Calculated properties

crystal & symmetry & case & functional & remark & ionization energy [eV] & experiment \\
\hline
ScGaN2 & Pmmn & (010) surface, 9.0 Å film & DFT (LDA) & - & 4.61 & - \\
CdHgSeTe & P3m1 & (11-20) surface, 8.9 Å film & DFT (LDA) & - & 5.62 & - \\
Mo1 S1 Te3 W1 & - & ultrathin sheet & HSEsol & doubtful & 5.58 & - \\
sodium tetrathiophosphate (Na3PS4) & - & (001)-oriented slab, about 14 Å thick (on the ordered crystal's own axes), with Se for the outermost S & DFT-PBE & - & 5.78 & - \\
rutile GeO2 & P42/mnm & (001) surface, 5.8 Å film & DFT-PBE & - & 7.92 & - \\
ordered Si0.5Ge0.5(010) surface & Imm2, orthorhombic & 12.9 Å film, hydrogen-capped & DFT-HSE06 & - & 4.73 & - \\
10H-PbI2 & P3m1 & sheet, 3 layers & PBE+D3 & - & 6.26 & - \\
stishovite (SiO2) & P42/mnm & (100) surface, 8.5 Å film & DFT (LDA) & - & 9.13 & SiO2 (amorphous): ionisation energy = 9.4 eV \\
Ge1 Pb3 Se8 Sn4 & - & ultrathin sheet & DFT-PBE & doubtful & 4.21 & - \\
As2Sb2Br5ClI6 & - & sheet & PBE0@PBE & doubtful & 7.72 & - \\
As2 Ga2 In1 P1(11-20) surface & P3m1, trigonal & 8.2 Å film & DFT-r2SCAN & - & 5.28 & - \\
Hg1 S2 Sb1 Se1 & - & ultrathin sheet & PBEsol+D3 & - & 5.70 & - \\
MgHg2STe2 & P3m1 & (11-20) surface, 4.5 Å film & DFT-r2SCAN & - & 5.71 & - \\
ordered AlTe0.5Se0.5 & R3m, rhombohedral & ultrathin sheet, 4 layers & r2SCAN+rVV10 & doubtful & 4.95 & - \\
Al4 N3 P1(11-20) surface & P3m1, trigonal & 8.2 Å film & DFT (LDA) & - & 4.56 & - \\
Hf4ZrSe10 & C2/m & sheet, 2 layers & rev-vdW-DF2 & - & 5.66 & - \\